Calculated properties

PBEsol on r2SCAN geometries gives Sb on Ir's site in amorphous Ir45Ta55 (mean over sites) (remark: the same calculation in r2SCAN missed its lab check; a learned potential made the glass; only 2 sites gave a value; sites were chosen for an easy hop of the host's atom) a vacancy-mechanism activation energy referenced to Ir self-diffusion, ΔE_m − E_b with E_b positive for attraction of -1.03 eV.